{"formula": "NiFe", "sg": "Pmma", "xc": "PBEsol", "formation energy [eV per atom]": -0.02}
{"formula": "zinc-blende SiGe", "case": "(1 1 0) slab, 15.8 Å slab, dangling bonds saturated with H", "xc": "LDA", "electron affinity [eV]": 3.74}
{"formula": "NaRbF2", "sg": "P4/mmm", "case": "(1 1 0) slab, 13.2 Å slab", "xc": "r2SCAN", "ionization energy [eV]": 5.86}
{"formula": "PbSiC2", "sg": "P3m1", "case": "(11-20) slab, 5.1 Å slab", "xc": "rSCAN", "electron affinity [eV]": 4.38}
{"formula": "SnNiLaH2", "sg": "P63/mmc", "case": "(11-20) slab, 8.9 Å slab", "xc": "PBEsol", "density of states within about 0.2 eV of the Fermi level [states/eV per atom]": 0.547}
{"formula": "VCsBr3", "sg": "P63/mmc", "xc": "PBE", "remark": "not the ground state", "calculated band gap [eV]": 0.51}
{"formula": "MoTiWS6", "sg": "P3m1", "xc": "GFN1-xTB (tight binding)", "density of states within about 0.4 eV of the Fermi level [states/eV per atom]": 0.282}
{"formula": "hafnium metal", "sg": "Cmcm", "case": "biaxially strained by +0.75% in the (10-10) plane", "xc": "AM05", "density of states within about 0.4 eV of the Fermi level [states/eV per atom]": 0.900}
{"formula": "MoWSe4", "sg": "Pmmn", "case": "sheet, N = 2 layers", "xc": "PBE+D3(BJ)", "hole mass (harmonic mean over directions) [m_e]": 1.240}
{"formula": "TiSiC2", "sg": "R3m", "case": "(11-20) surface, 4.8 Å film", "xc": "MACE-MPA-0 (machine-learned potential)", "surface energy [J/m²]": 2.01}
{"formula": "RbCsO2", "sg": "Imm2", "xc": "PBE+D3", "remark": "doubtful: it includes the strain energy of another functional's geometry", "formation energy [eV per atom]": -1.08}
{"formula": "Ga2InN3", "sg": "Cmc21", "xc": "HSE06@PBE", "calculated band gap [eV]": 1.93}
{"formula": "L12-ordered AgAu3", "case": "Mg incorporated on the Ag sublattice, 1/8 substitution", "xc": "PBEsol", "density of states within about 0.4 eV of the Fermi level [states/eV per atom]": 0.300}
{"formula": "L12 LaPb3", "sg": "Pm-3m", "xc": "PBE", "density of states within about 0.4 eV of the Fermi level [states/eV per atom]": 0.641, "Drude plasma energy (mean over directions) [eV]": 6.349, "resistivity times mean free path, ρλ (mean over directions) [10⁻¹⁶ Ω m²]": 10.62}
{"formula": "copper monoiodide", "sg": "P3m1", "xc": "HSE06", "calculated smallest direct gap [eV]": 2.848, "expt.": "CuI (γ, F-43m): band gap 3.1 eV (direct)"}
{"formula": "MoWSeTe3", "sg": "P21/m", "case": "sheet, thickness 1 layer", "xc": "HSE06@PBE", "remark": "doubtful", "ionization energy [eV]": 4.80}
{"formula": "AlGa3O6", "sg": "Cm", "case": "neutral O-site vacancy (site 4 of 6), 30-atom supercell, referenced to the pure elements", "xc": "vdW-DF-cx", "remark": "doubtful: it includes the strain energy of another functional's geometry", "formation energy [eV]": 5.04}
{"formula": "SnVS3Se", "sg": "P21/m", "case": "sheet, thickness 1 layer", "xc": "PBE+D3(BJ)", "magnetic moment [μB per atom]": 0.14}
{"formula": "TiNbBa2O6", "sg": "P4/mmm", "xc": "PBE", "density of states within about 0.4 eV of the Fermi level [states/eV per atom]": 0.215}
{"formula": "InScYN3", "sg": "Pmmm", "xc": "MACE-MPA-0 (machine-learned potential)", "volume [Å³ per atom]": 13.1}
{"formula": "SnMg2GeN4", "sg": "Pc", "xc": "PET-OMat-S+D3(BJ) (machine-learned potential)", "shear modulus (Hill average) [GPa]": 68.55, "Young's modulus (Hill average) [GPa]": 176.0, "highest zone-centre vibration of the computed cell [cm⁻¹]": 692.0, "Poisson's ratio (Hill average)": 0.283, "longitudinal speed of sound in a polycrystal [km/s]": 6.902, "transverse speed of sound in a polycrystal [km/s]": 3.794}
{"formula": "aluminium monoxycarbide", "sg": "P-6m2", "case": "(11-20) slab, 5.1 Å slab", "xc": "CHGNet 0.3.0 (machine-learned potential)", "surface energy [J/m²]": 0.88}
{"formula": "GaAlN2", "sg": "Cm", "case": "(010) surface, 6.3 Å film", "xc": "PBE0@PBE", "electron affinity [eV]": 2.94}
{"formula": "CuPt-ordered AlGaAs2", "case": "Mg incorporated on the Al sublattice, 1/7 substitution", "xc": "PBE+D3(BJ)", "remark": "doubtful: it includes the strain energy of another functional's geometry", "substitution energy [eV]": 0.80}